Simulation summary

| Formula | Symmetry | Functional | Volume [Å³/atom] |
|---|---|---|---|
| triclinic HgZn2NpO6 | No. 2 | r2SCAN meta-GGA | 14.6 |
| tetragonal Hf2MoGa | No. 123 | r2SCAN meta-GGA | 18.1 |
| BaMn2Si2O7 | C2/c | r²SCAN+U | 13.8 |
| triclinic Sr8Ga3 | No. 2 | r2SCAN meta-GGA | 37.8 |
| orthorhombic TiNbAs | No. 59 | r2SCAN meta-GGA | 16.8 |
| tetragonal NiGaAl4 | No. 141 | r2SCAN meta-GGA | 16.4 |
| orthorhombic TbFe6Ga6 | No. 71 | r2SCAN meta-GGA | 14.2 |
| Ca3MgPd4 | P4/mmm | r2SCAN meta-GGA | 20.0 |